First-principles data

Sc₃Co₂RhPt₆ in C2/m, monoclinic; PBEsol; bulk modulus: 203 GPa
Rh₃Si in I4/mcm, tetragonal; MACE-MPA-0 (machine-learned potential); bulk modulus: 231 GPa
CuGePS in R3m, rhombohedral; PBEsol; bulk modulus: 88 GPa
Ra₂GeO₄ in I4/mmm, tetragonal; PBEsol; bulk modulus: 89 GPa